DFT results

Q: What does GGA-PBE give for a monoclinic Li2Au3Sn(010) slab in C2/m (6.3 Å thin film)?
A: The surface energy per unit area is 0.62 J/m^2.

Task: estimate the GGA-PBE result for CdHg2STe2 in P3m1.
Answer: incompressibility 39 GPa

Q: What does GGA-PBE give for a tetragonal ScNbO4(001) slab in I41/a (5.3 Å thin film)?
A: The mean NN distance is 1.915 Å, the distance between the top and bottom atomic planes of the slab is 4.429 Å and the minimum distance between any two atoms is 1.861 Å.

Task: estimate the r2SCAN+D3(BJ) result for a sheet of 1T-HfSe2 in P-3m1 (1 layer).
Answer: formation energy from the elements -1.48 eV/atom

Task: estimate the PBE+D4 result for the (11-20) surface of InAlCTe in R3m (5.3 Å film).
Answer: WF 4.23 eV

Task: estimate the WC result for a trigonal Pb3S2Se(11-20) slab in P-3m1 (8.4 Å thin film) (remark: doubtful: it includes the strain energy of another functional's geometry).
Answer: surface energy per unit area 0.36 J/m^2

Task: estimate the r2SCAN+D3(BJ)-ATM result for a phosphorus substitutional on tellurium (P_Te) in a sheet of BiSbSe2Te (1-in-7 replacement) (remark: doubtful: it includes the strain energy of another functional's geometry).
Answer: ΔE_sub 1.20 eV

Q: What does GGA-PBEsol give for a tetragonal ordered ZnSe0.2Te0.8(100) slab in I-4 (14.2 Å thin film)?
A: The mean NN distance is 2.505 Å, the distance between the top and bottom atomic planes of the slab is 13.89 Å and the minimum distance between any two atoms is 2.319 Å.